Calculated properties

## GeSiC2 [P-4m2], +1% biaxial strain in the (001) plane
r²SCAN results
ΔE vs. the undeformed cell: 2.787 meV per atom
mean in-plane normal stress in the tension-positive convention: 4.069 GPa

## barium nickel rhodium phosphide BaNiRhP2 [I-4m2]
r²SCAN results
mass density: 6.214 g/cc
avg. NN distance rNN: 2.514 Å
lattice constant a: 3.944 Å
unit cell dimension c: 12.40 Å
average Ni-site bond length (4 nearest neighbors): 2.295 Å

## Sr2Ru4Si3Ge [Amm2], at 7.5 GPa
PBEsol results
lowest optical phonon frequency at Γ (imaginary shown as negative): 123.5 cm⁻¹

## Mg4SSeTe2 [R3m]
PBEsol results
electron effective mass: 0.20 m0

## Rb4SSe [P4/mmm], +1% biaxial strain in the (001) plane, other dimensions held
r²SCAN results
low-frequency dielectric constant: 6.0

## wurtzite-derived Mg2PN3
HSE06 results
calculated direct gap Eg,dir: 5.844 eV

## PtNi2Pb [I-4m2]
LDA results
calculated Eg: 0.00 eV

## CuHg2GaSe4 [I-42m]
N12 results
remark: without LO-TO splitting
highest Γ-point phonon frequency: 221 cm⁻¹